Calculated properties

Formula, Symmetry, System, Method, Remark, Work function [eV], experimental value
Ca2Mg3Y(110) surface, "P4/mmm, tetragonal", 10.8 Å film, HSE06, -, 3.30, -
MgYPt2(110) surface, "P4/mmm, tetragonal", 7.3 Å film, HSE06, -, 3.79, -
Zr4Zn2S, C2/m, "(100) surface, 8.9 Å film", HSE06, -, 3.63, -
Ag4Al, I4/m, "(110) surface, 9.0 Å film", HSE06, doubtful, 3.95, -
LiZrPtGa(110) surface, "F-43m, cubic", 6.7 Å film, HSE12, -, 3.44, -
MnCoGa(100) surface, "I4mm, tetragonal", 5.9 Å film, HSE12, doubtful, 3.58, -
TiNiAl2(11-20) surface, "P3m1, trigonal", 9.8 Å film, r²SCAN, -, 3.64, -
WFe2Al(110) surface, "P4/mmm, tetragonal", 8.1 Å film, BLYP, -, 4.08, -
Ba2MgAu6Al, -, "(11-20) slab, about 10 Å thick (on the ordered crystal's own axes), with Cu for the outermost Au", HSE06, -, 3.70, -
Rb2RhF6, P-3m1, "(11-20) surface, 11.8 Å film", WC, -, 5.70, -
ScGeTe(100) surface, "P4/nmm, tetragonal", 17.2 Å film, r²SCAN, -, 4.56, -
Co(0001) surface, "P6/mmm, hexagonal", 8.0 Å film, LDA, -, 4.52, "Co (P63/mmc): work function 5.2 eV (single crystal, (0001) face, angle-resolved photoemission)"
Ba2AgO4(100) surface, "I4/mmm, tetragonal", 10.3 Å film, r²SCAN, -, 4.35, -
V4W(0001) surface, "R-3m, rhombohedral", 13.0 Å film, r²SCAN, -, 3.88, -
RhPdNiAl, F-43m, "(110) surface, 8.4 Å film", HSE12s, doubtful, 4.56, -
Au2ZnAl2(010) surface, "Pmmn, orthorhombic", 4.3 Å film, HISS+SOC, -, 4.48, -